Calculated properties

K6Au2IBr3 in No. 5 / DFT (r2SCAN) / ΔEf -1.4 eV atom⁻¹
Ba3Pt2AuAs3 in No. 155 / PET-MAD-S 1.6 (machine-learned potential) / ΔEf -1.1 eV atom⁻¹
HfTiSi in No. 129 / TM / ΔEf -0.8 eV atom⁻¹
SrLaCu4Si4 in No. 65 / WC (remark: doubtful: it includes the strain energy of another functional's geometry) / ΔEf -0.5 eV atom⁻¹
InTe in No. 166 / HSE06+D3(BJ) (remark: doubtful: it includes the strain energy of another functional's geometry) / ΔEf -0.4 eV atom⁻¹; vs lab value: InTe (I4/mcm): formation enthalpy = -17.2 kcal/mol (298 K)
TaNbCN in No. 44 / DFT (r2SCAN) / ΔEf -0.8 eV atom⁻¹
ordered EuSe0.25Te0.75 in No. 166 / SevenNet-0 (machine-learned potential) / ΔEf -1.8 eV atom⁻¹
Rh4Bi4Se3S in No. 146 / DFT (r2SCAN) / ΔEf -0.5 eV atom⁻¹
NbW2Pt3 in P4/mmm / PBEsol+SOC (remark: doubtful: it includes the strain energy of another functional's geometry) / ΔEf -0.3 eV atom⁻¹
BaCu2In in Pmma / DFT-LDA (remark: doubtful: it includes the strain energy of another functional's geometry) / ΔEf -0.1 eV atom⁻¹
Ag3SbS2TeSe in No. 1 / PET-OMAD-S (machine-learned potential) / ΔEf 0.0 eV atom⁻¹
GaSbOS2 in No. 129 / r2SCAN+D3(BJ) / ΔEf -0.6 eV atom⁻¹
TiNi2Si in No. 225 / MACE-MPA-0 (machine-learned potential) / ΔEf -0.6 eV atom⁻¹
In2Al2NSb3 in No. 156 / SCAN+rVV10 / ΔEf 0.1 eV atom⁻¹
Ta5TiC3 in No. 156 / MACE-MPA-0 (machine-learned potential) / ΔEf -0.6 eV atom⁻¹
Ga2InAsSb2 in Imm2 / N12 / ΔEf -0.1 eV atom⁻¹
Cs2AuSb in Cmcm / LAK / ΔEf -0.7 eV atom⁻¹
Mn2IrGe in P4/mmm / MS-B86bl / ΔEf -0.3 eV atom⁻¹
SrMgTe2 in No. 166 / PET-OMAD-S (machine-learned potential) / ΔEf -1.3 eV atom⁻¹
Na3TiF7 in No. 160 / DFT (r2SCAN) / ΔEf -3.3 eV atom⁻¹
In3SbAs2 in I-4m2 / DFT-LDA / ΔEf -0.2 eV atom⁻¹
Ba2AgAs in No. 160 / DFT (PBEsol) / ΔEf -0.6 eV atom⁻¹
CsRbNaP in No. 186 / AM05 / ΔEf -0.3 eV atom⁻¹
BaAlZn2Ga2 in No. 164 / PET-OMat-S (machine-learned potential) / ΔEf -0.2 eV atom⁻¹
CaO in No. 194 / RPA@r2SCAN / ΔEf -3.1 eV atom⁻¹; vs lab value: CaO (NaCl type, Fm-3m): formation enthalpy = -635.5 kJ/mol
Cd2AlNO2 in No. 36 / DFT (PBEsol) / ΔEf -1.2 eV atom⁻¹
CsMgP in No. 129 / PET-MAD-S 1.6 (machine-learned potential) / ΔEf -0.8 eV atom⁻¹
Sn3GeC2Pb2 in R3m / hybrid DFT (HSE06) / ΔEf 0.8 eV atom⁻¹
Ti2WAl9 in No. 69 / BEEF-vdW / ΔEf -0.3 eV atom⁻¹
Sr2Y3ScO8 in No. 31 / DFT (r2SCAN) / ΔEf -3.6 eV atom⁻¹
TiCu2Ga in No. 194 / r2SCAN+SOC / ΔEf -0.2 eV atom⁻¹
TiSn3S6Se2 in No. 12 / DFT (PBEsol) / ΔEf -0.6 eV atom⁻¹